Computed values

ωB97X-D3(BJ) predicts that the transition state of the gas-phase ligand exchange Ir(acac)(CO)2 + SiH3N(CH3)2 → Ir(N(CH3)2)(CO)2 + SiH3OC(CH3)(CHC(CH3)(O)) (singlet path, step 2 of 2; acac: acetylacetonate) has a Ir-O distance (bond that the reaction breaks) of 2.14 Å, a Ir-O Mayer bond order (bond that the reaction breaks) of 0.26, a Si-N distance (bond that the reaction breaks) of 3.08 Å, a Si-N Mayer bond order (bond that the reaction breaks) of 0.06, a Ir-N distance (bond that the reaction forms) of 2.03 Å and a Ir-N Mayer bond order (bond that the reaction forms) of 0.61.